Within r2SCAN+rVV10, K₂MgSiS₄ (No. 125) is found to have a V/N of 23.2 Å³ per atom.
spinel magnesium indium selenide was studied in r2SCAN+rVV10, where its bulk modulus K equals 61 GPa.